First-principles data

In4GaP2As3 in P1, neutral As vacancy (site 3 of 3), 30-atom cell, from the pure elements by LDA (remark: doubtful: it includes the strain energy of another functional's geometry) → formation energy E<sub>f</sub> 2.8 eV
CoAl<sub>6</sub>Si<sub>2</sub> in P-62m, No. 189 by PET-OMat-S (machine-learned potential) → c<sub>44</sub> 28.26 GPa, ν (Hill average) 0.324
ScZrTiAl in P4/nmm, No. 129, (100) slab, d<sub>slab</sub> = 8.3 Å by r2SCAN → work function 3.5 eV
Sc3Ni2Ga in P4/mmm by OFR2 → N(E) within ~0.2 eV of E<sub>F</sub> 0.638 states/eV per atom
Au5SiSb in P4/mmm, neutral Sb interstitial, 28-atom cell by LDA → N(E) within ~0.4 eV of E<sub>F</sub> 0.317 states/eV per atom
Pt<sub>4</sub>Cu<sub>5</sub> in I4/mmm, No. 139, (100) slab, d<sub>slab</sub> = 7.9 Å by PET-OMat-S (machine-learned potential) → surface formation energy 1.9 J m⁻²
Y<sub>2</sub>Ti<sub>2</sub>Ga<sub>2</sub>B in C2/m, No. 12 by HSE06 → computed band gap E<sub>g</sub> 0.0 eV
FePt<sub>3</sub>Ni<sub>4</sub> in Immm, No. 71, (010) slab, d<sub>slab</sub> = 7.5 Å by HSE06 → computed band gap E<sub>g</sub> 0.0 eV
In<sub>3</sub>Se<sub>2</sub>S<sub>2</sub> in P-1, No. 2 by PBEsol → volume per atom 23 Å^3/atom
Ta5W3 in P4/mmm, (110) surface, 11.4 Å film by HSE06 → N(E) within ~0.2 eV of E<sub>F</sub> 0.650 states/eV per atom
Ti9ZnIn2 in P4/mmm, neutral Ti vacancy (site 2 of 4), 24-atom cell by HSE06 → N(E) within ~0.4 eV of E<sub>F</sub> 0.879 states/eV per atom
LaZr<sub>8</sub> in I4/mmm, No. 139, neutral interstitial He (He<sub>i</sub>), 27-atom supercell, Zr-rich conditions by r²SCAN+SOC (remark: doubtful: it includes the strain energy of another functional's geometry) → formation energy E<sub>f</sub> 2.4 eV
iridium (Ir) in P6<sub>3</sub>/mmc, No. 194, (0001) slab, d<sub>slab</sub> = 6.6 Å by WC → N(E) within ~0.2 eV of E<sub>F</sub> 1.599 states/eV per atom
orthorhombic GdVO<sub>3</sub>, (100) slab, d<sub>slab</sub> = 5.6 Å by PBEsol (remark: not the ground state) → work function 3.1 eV
phosphorus pentabromide (PBr<sub>5</sub>) in Pbcm, No. 57 by MACE-MPA-0 (machine-learned potential) → ΔH<sub>f</sub> -0.6 eV per atom; vs experimental value: formation enthalpy = -280 kJ/mol (298 K)
Al<sub>2</sub>NP in Pmc2<sub>1</sub>, No. 26, (110) slab, d<sub>slab</sub> = 9.0 Å by HISS (remark: doubtful: it includes the strain energy of another functional's geometry) → surface formation energy 1.0 J m⁻²
Sc<sub>3</sub>Ru<sub>2</sub>NiSn<sub>3</sub>, (10-10) slab, thickness: approx. 13 Å, indexing: ordered cell, substitution: Ti for outermost Sc by PBEsol → work function 4.4 eV
AmCl3 in P63/m, (0001) surface, 8.2 Å film by HSE03 → magnetization M 1.5 μB per atom
Ca2MgPAs in Cmc21, neutral As-on-P antisite, 30-atom cell, from the pure elements by r2SCAN → formation energy E<sub>f</sub> 0.0 eV
Cs<sub>2</sub>ScCoBr<sub>6</sub> in P-3m1, No. 164, (10-10) slab, d<sub>slab</sub> = 13.1 Å by HSE06 → maximum site-projected spin moment 1.961 Bohr magnetons
RbMgBi in P4/nmm, No. 129, (100) slab, d<sub>slab</sub> = 4.9 Å by PBEsol → surface formation energy 0.4 J m⁻²
Zr8Ir3Rh3Co2 in Cm by PBEsol → volume per atom 17 Å^3/atom
La<sub>4</sub>As<sub>2</sub>TeS in Imma, No. 74, (110) slab, d<sub>slab</sub> = 15.3 Å by r2SCAN → average nearest-neighbor distance 2.999 angstrom, slab thickness d between the centres of the outermost atoms 13.08 angstrom, closest atom–atom distance 2.871 angstrom
SrMgZn<sub>2</sub>F<sub>8</sub> in Cmmm, No. 65, (010) slab, d<sub>slab</sub> = 3.5 Å by vdW-DF3-opt1 → ionization energy 7.0 eV
VB<sub>3</sub> in C2/m, No. 12 by r2SCAN → average nearest-neighbor distance around V (CN = 12) 2.258 angstrom
NpPd<sub>2</sub>Ge<sub>2</sub> in I4/mmm, No. 139, (100) slab, d<sub>slab</sub> = 4.1 Å by PBEsol+SOC → work function 4.3 eV
Ba3Ge4 in Immm, (010) surface, 10.0 Å film by optB88-vdW → work function 3.1 eV
La<sub>8</sub>Bi<sub>2</sub>As<sub>3</sub>PTe<sub>2</sub> in C2/m, No. 12 by HSE06 → ΔH<sub>f</sub> -1.7 eV per atom
TaMo<sub>3</sub>S<sub>4</sub>Se<sub>4</sub> in Pm, No. 6, nanosheet, 1 ML by r²SCAN+SOC (remark: doubtful) → work function 5.6 eV
La2PtAl in R3m, (11-20) surface, 13.6 Å film by HSE06 → work function 3.2 eV
Mg<sub>3</sub>CdS<sub>4</sub> in P-43m, No. 215, substitutional Cl impurity at the S site (ClS), site fraction 1/16 by r2SCAN → lattice parameter a 5.749 angstrom, mean distance between the dopant and its 4 nearest neighbours 2.659 angstrom, relative change in volume per atom 1.838 %
lithium hexafluorostannate (Li<sub>2</sub>SnF<sub>6</sub>) in P321, No. 150 by HSE06 → volume per atom 12 Å^3/atom